scheelite SrWO4 (I41/a), neutral Sr vacancy, 24-atom cell; PBEsol; calculated widest band gap in the vicinity of the Fermi level 4.332 eV; calculated E_gap (HOMO-LUMO) 0.000 eV